Simulation summary

Task: estimate the LDA on r²SCAN+rVV10 geometries result for (0001)-oriented wurtzite Al0.67Sc0.33N between shorted (110)-oriented molybdenum electrodes (8 cation planes thick, ordered alloy with zigzag chains of the rarer cation, bcc Mo strained to fit the film, abrupt single-domain model, with 1 N added for each outermost cation at its top interface, polarized away from the top interface) (remark: not checked against measurements; an electrode reconstructed; includes any change in the interface's reconstruction).
Answer: nitridation energy of the stoichiometric interface (relative to N2 at 0 K, uncorrected) -1.10 eV per N added

Task: estimate the PBEsol on r²SCAN+rVV10 geometries result for a shorted thin-film capacitor of wurtzite-structured Al0.67Sc0.33N(0001) with Ti-terminated TiN(111) as top and bottom electrodes (8 cation planes thick, ordered alloy with zigzag chains of the rarer cation, rock-salt TiN strained to fit the film, abrupt single-domain model, with 1 N added for each outermost cation at its top interface, polarized away from the top interface) (remark: not checked against measurements; the electrode is strained by up to 5.6%; an electrode reconstructed; includes any change in the interface's reconstruction).
Answer: nitridation energy of the stoichiometric interface (relative to N2 at 0 K, uncorrected) -0.65 eV per N added

Q: What does RPBE on r²SCAN+rVV10 geometries give for a shorted capacitor of wurtzite Al0.67Sc0.33N (0001) between Pt(111) electrodes (8 cation planes thick, ordered alloy with zigzag chains of the rarer cation, fcc Pt strained to fit the film, abrupt single-domain model, with 1/3 N added for each outermost cation at its top interface, polarized toward the top interface) (remark: not checked against measurements; includes any change in the interface's reconstruction)?
A: The nitridation energy of the stoichiometric interface (relative to N2 at 0 K, uncorrected) is 0.76 eV per N added.

Task: estimate the PBEsol with a finer k-mesh on r²SCAN+rVV10 geometries result for a shorted capacitor of polar (Pca21) Hf0.5Zr0.5O2 (111) between Ru(0001) electrodes (6 cation planes thick, ordered alloy, hcp Ru strained to fit the film, abrupt single-domain model, polarization counted from cubic fluorite, with 1/2 N added for each outermost cation at its top interface, polarized toward the top interface) (remark: not checked against measurements; includes any change in the interface's reconstruction).
Answer: nitridation energy of the stoichiometric interface (relative to N2 at 0 K, uncorrected) -1.11 eV per N added

Q: What does PBEsol with a finer k-mesh on r²SCAN+rVV10 geometries give for (0001)-oriented wurtzite Al0.67Sc0.33N between shorted (111)-oriented aluminum electrodes (8 cation planes thick, ordered alloy with zigzag chains of the rarer cation, fcc Al strained to fit the film, abrupt single-domain model, with 2/3 N added for each outermost cation at its top interface, polarized toward the top interface) (remark: not checked against measurements; an electrode reconstructed; an electrode reconstructed in the reference capacitor; includes any change in the interface's reconstruction)?
A: The nitridation energy of the stoichiometric interface (relative to N2 at 0 K, uncorrected) is -2.40 eV per N added.

Task: estimate the r²SCAN+rVV10 result for a shorted capacitor of polar (Pca21) Hf0.5Zr0.5O2 (001) between Mo(110) electrodes (8 cation planes thick, ordered alloy, bcc Mo strained to fit the film, abrupt single-domain model, polarization counted from cubic fluorite, with 1/2 N added for each outermost cation at its top interface, polarized toward the top interface) (remark: not checked against measurements; includes any change in the interface's reconstruction).
Answer: nitridation energy of the stoichiometric interface (relative to N2 at 0 K, uncorrected) -2.34 eV per N added